According to DFT (r2SCAN), NaF3 (R-3m) (remark: doubtful) has a direction-averaged hole mass mh (harmonic mean) of 4.247 m0. At the DFT (PBEsol) level, Ba₃Br₅Cl (Amm2) (remark: doubtful) shows a direction-averaged hole mass mh (harmonic mean) of 0.970 m0. According to MS2, indium phosphate (InPO₄) (I4₁/amd) has a direction-averaged hole mass mh (harmonic mean) of 9.191 m0. According to DFT (PBEsol), TiSiO4 (Cmmm) has a direction-averaged hole mass mh (harmonic mean) of 1.791 m0, an isotropic shear modulus μ (Hill approximation) of 149.7 GPa, a Hill-averaged Young's modulus of 375.9 GPa, a ν_VRH of 0.256 and a vL (polycrystal) of 10.35 km s⁻¹. At the DFT (PBEsol) level, ordered InTe₀.₅S₀.₅ (Pmn2₁) shows a direction-averaged hole mass mh (harmonic mean) of 0.467 m0, an isotropic shear modulus μ (Hill approximation) of 17.24 GPa, a Hill-averaged Young's modulus of 43.12 GPa, a maximum zone-centre vibrational frequency of the computational cell of 282.3 cm⁻¹, a ν_VRH of 0.250 and a vL (polycrystal) of 2.965 km s⁻¹. At the optB88-vdW level, K₃Lu₃Se₄S₂ (C2/m) shows a direction-averaged hole mass mh (harmonic mean) of 0.432 m0. At the PBEsol+D3(BJ) level, CsLiSnBr₄Cl₂ (C2) (remark: doubtful) shows a direction-averaged hole mass mh (harmonic mean) of 3.091 m0. According to DFT (r2SCAN), LaScSe₃ (Pnma) has a direction-averaged hole mass mh (harmonic mean) of 0.381 m0. According to DFT (r2SCAN), Sr2YNbO6 (C2/m) (remark: doubtful) has a direction-averaged hole mass mh (harmonic mean) of 2.443 m0. According to DFT (r2SCAN), SrTa₂S₆ (P-31m) has a direction-averaged hole mass mh (harmonic mean) of 0.686 m0 and a maximum zone-centre vibrational frequency of the computational cell of 391.3 cm⁻¹. At the mTASK level, ordered NaIn₂I₁.₅Cl₁.₅ (C2) shows a direction-averaged hole mass mh (harmonic mean) of 0.601 m0. According to DFT (PBEsol), NaMg₂InS₄ (I-42m) (remark: doubtful) has a direction-averaged hole mass mh (harmonic mean) of 0.755 m0. According to TASK, Be₄CdS₅ (I-4m2) (remark: doubtful) has a direction-averaged hole mass mh (harmonic mean) of 0.681 m0. At the DFT-LDA level, ordered In₀.₅Al₀.₅BP₂ (Pmm2) (remark: doubtful: the gap is so narrow that the bands may be inverted) shows a direction-averaged hole mass mh (harmonic mean) of 0.386 m0. According to rVV10, BaOBr (C2/m) (remark: doubtful) has a direction-averaged hole mass mh (harmonic mean) of 5.137 m0. At the DFT (r2SCAN) level, SrZrGe₂O₇ (C2) shows a direction-averaged hole mass mh (harmonic mean) of 2.155 m0. According to DFT (PBEsol), NaRhS2 (P-3m1) has a direction-averaged hole mass mh (harmonic mean) of 1.280 m0, an isotropic shear modulus μ (Hill approximation) of 37.39 GPa, a Hill-averaged Young's modulus of 95.96 GPa, a second-order elastic constant C11 of 153.9 GPa and a second-order elastic constant C12 of 57.49 GPa. At the DFT (PBEsol) level, Rb₂Ra₂SO₂ (C2/m) (remark: doubtful) shows a direction-averaged hole mass mh (harmonic mean) of 1.142 m0. According to optB88-vdW, CdZnGeSe₄ (I-4) (remark: doubtful) has a direction-averaged hole mass mh (harmonic mean) of 0.278 m0. According to DFT (PBEsol), LaAg₂InO₄ (P-3m1) (remark: doubtful) has a direction-averaged hole mass mh (harmonic mean) of 2.974 m0. At the DFT (PBEsol) level, Rb₂CdO₂ (Ibam) (remark: doubtful) shows a direction-averaged hole mass mh (harmonic mean) of 2.440 m0. According to GAM, BaSr₅SO₃Te₂ (Cm) has a direction-averaged hole mass mh (harmonic mean) of 0.459 m0. According to DFT (r2SCAN), ordered In₀.₂₅Al₀.₇₅P₀.₂₅Sb₀.₇₅ (Pmm2) has a direction-averaged hole mass mh (harmonic mean) of 0.196 m0. At the r2SCAN+rVV10 level, LiIrBiAsO6 (R3) shows a direction-averaged hole mass mh (harmonic mean) of 4.369 m0. At the DFT-LDA level, CdZn₅Te₆ (R3m) shows a direction-averaged hole mass mh (harmonic mean) of 0.250 m0. At the WC level, LiScAuAl (F-43m) shows a direction-averaged hole mass mh (harmonic mean) of 0.426 m0. According to DFT (r2SCAN), NaCuC₂ (P4/mmm) has a direction-averaged hole mass mh (harmonic mean) of 1.606 m0. According to N12, CuIrS₂ (P2₁/m) (remark: doubtful) has a direction-averaged hole mass mh (harmonic mean) of 0.710 m0. At the DFT (PBEsol) level, K2HgTe (Fm-3m) shows a direction-averaged hole mass mh (harmonic mean) of 0.467 m0, an isotropic shear modulus μ (Hill approximation) of 11.12 GPa, a Hill-averaged Young's modulus of 27.48 GPa, a second-order elastic constant C11 of 28.12 GPa and a second-order elastic constant C12 of 11.98 GPa. At the DFT (PBEsol) level, SrPtO₃ (Imma) (remark: doubtful: the gap is so narrow that the bands may be inverted) shows a direction-averaged hole mass mh (harmonic mean) of 1.691 m0. According to DFT (r2SCAN), Sr2LuFeO6 (Fm-3m) (remark: not the ground state; doubtful) has a direction-averaged hole mass mh (harmonic mean) of 1.619 m0. According to DFT (r2SCAN), MgCd5S4TeSe (Cm) (remark: doubtful) has a direction-averaged hole mass mh (harmonic mean) of 0.450 m0.